* reaction Ru(acac)3(g) + 57/4 O2(g) → Ru(s) + 9 CO2(g) + 6 CO(g) + 21/2 H2O(g), acac: acetylacetonate: ωB97M-V with measured sublimation enthalpies (remark: this method missed its lab check) ΔH_rxn(298 K) -57.36 eV
* reaction Mo(N(CH3)2)4(g) + 8 N2O(g) → Mo(s) + 8 CO(g) + 12 H2(g) + 10 N2(g): ωB97M-V with measured sublimation enthalpies (remark: this method missed its lab check) ΔH_rxn(298 K) -17.08 eV
* reaction Ir(acac)(CO)2(g) + 12 O3(g) → Ir(s) + 7 CO2(g) + 3/2 H2(g) + 12 O2(g) + 2 H2O(g), acac: acetylacetonate: CCSD(T) with measured sublimation enthalpies ΔH_rxn(298 K) -44.39 eV
* reaction Rh(EtCp)(CO)2(g) + 41/2 H2O2(g) → Rh(s) + 9 CO2(g) + 25 H2O(g): ωB97M(2) with measured sublimation enthalpies (remark: the same calculation in ωB97M-V missed its lab check) ΔH_rxn(298 K) -68.13 eV